HSE06 gives tetragonal platinum fluoride PtF4 (No. 109) (+0.75% uniaxial strain along [110]) a computed minimum direct energy gap of 3.390 eV.
r2SCAN gives monoclinic strontium palladium iodide Sr2PdI (No. 11) (remark: doubtful: it includes the strain energy of another functional's geometry) an enthalpy of formation of -1.1 eV atom⁻¹.
PBEsol predicts that orthorhombic Rb2Cu2STe (No. 38) has an enthalpy of formation of -0.6 eV atom⁻¹.
r2SCAN predicts that rhombohedral scandium indium oxide Sc3InO6 (No. 146) (remark: doubtful) has a harmonic mean of the directional hole effective masses of 2.368 m₀.
TASK gives rhombohedral cesium erbium oxide CsErO2 (No. 166) (on the lattice of CsScO2) a magnetic moment of 0.8 μB per atom.
r2SCAN predicts that tetragonal VPO5 (No. 135) (+2% uniaxial strain along [001]) (remark: without LO-TO splitting) has a top zone-centre optical mode of 1206 cm-1.
PBEsol predicts that MgCu2-type PuNi2 has a spin polarisation near the Fermi level of 83.07 % and a largest atomic spin magnetic moment of 4.570 μ_B.
HSE06 predicts that orthorhombic intermetallic TiCoPtCu (No. 47) (at 6 GPa) has an average volume per atom of 13 Å^3/atom.
LDA gives cubic AsS (No. 225) (at 4.5 GPa) (remark: doubtful: it includes the strain energy of another functional's geometry) a H − H(C2/c) of 91.89 meV per atom.
PBEsol predicts that Pb2NbN3 (C2/c) has an enthalpy of formation of -0.2 eV atom⁻¹.
LDA gives B1 ZnS a bulk modulus B of 110 GPa. In the lab, ZnS (Fm-3m) shows a bulk modulus of 103.6 GPa (6-coordinate, high-pressure phase).
LDA gives C16H4Cl4N4 (P-1) (remark: doubtful) an electron effective mass of 3.50 m₀.
PET-OMat-S (machine-learned potential) gives tetragonal vanadium iron gallium nitride V2FeGaN (No. 123) (remark: doubtful: the cell is unstable against strain in DFT) a Hill shear modulus of 47.08 GPa, an E_Hill of 130.3 GPa, a C11 of 325.4 GPa, a C12 of 110.0 GPa, a C13 of 118.7 GPa and a C33 of 339.9 GPa.
r2SCAN predicts that rhombohedral Y5P4Sb (No. 166) (-4.5% biaxial strain in the (10-10) plane) has a length of lattice vector a of 4.119 Å, a cell parameter along the c axis of 48.44 Å, a ρ of 5.039 g/cm³, an average nearest-neighbor distance of 2.781 Å, a minimum distance from Y to its nearest neighbors of 2.745 Å and a distance from Y to its farthest first-shell neighbor of 3.017 Å.
HSE06 gives tetragonal zinc selenide ZnSe (No. 136) (+1.5% biaxial strain in the (100) plane) a computed minimum direct energy gap of 2.342 eV, a harmonic mean of the directional hole effective masses of 0.470 m₀, an energy difference ΔE with respect to the unstrained lattice of 2.878 meV per atom and an avg. in-plane stress (+ = tension) of 1.286 GPa. In the lab, ZnSe (F-43m) shows a band gap of 2.7 eV (p-type). In the lab, unstrained ZnSe (zincblende, F-43m) shows a hole mass of 0.6 m_e.
HSE03+SOC gives monoclinic Zr4Ta2SiC4 (No. 12) (at 4 GPa) a computed VBM–CBM gap of 0.0 eV.